Simulation summary

| Formula | Symmetry | Theory | B_0 [GPa] |
|---|---|---|---|
| Ga₂Mg₃N₈P₂Zn | P1, no. 1 | DFT-PBEsol | 171 |
| B3AlNAsP2 | Pm | DFT-r2SCAN | 156 |
| LaMgRhSi₂ | I-4m2, no. 119 | PET-OMat-S (machine-learned potential) | 102 |
| CuLaRhZn | R3m, no. 160 | DFT-PBEsol | 85 |
| AsO₆SbSr | P312, no. 149 | MACE-MPA-0 (machine-learned potential) | 102 |
| MgCu3Zn2 | P63/mmc | DFT-PBEsol | 102 |
| InGa4P4As | Cm | PET-MAD-S 1.6 (machine-learned potential) | 72 |
| AlC₂Ti₂V₂Zn | Imm2, no. 44 | MACE-MPA-0 (machine-learned potential) | 154 |
| Mo₂Ti | P-3m1, no. 164 | EAM (force field) | 177 |
| AgInMg₂S₄ | Cm, no. 8 | DFT-PBEsol | 55 |
| Hf4Fe4Ir2Rh2AlIn3 | Fmm2 | PET-OMat-S (machine-learned potential) | 170 |
| Cs₂H₄Ni | I4/mmm, no. 139 | DFT-PBEsol | 13 |
| Ti3Ni13 | P-6m2 | DFT-PBEsol | 217 |
| Al₅NbRh₄ | P4/mmm, no. 123 | PET-MAD-S 1.6 (machine-learned potential) | 169 |
| SiSe2 | I-42d | DFT-PBEsol | 23 |
| Ca₃N₈NaTa₄ | R-3m, no. 166 | PET-MAD-S 1.6 (machine-learned potential) | 197 |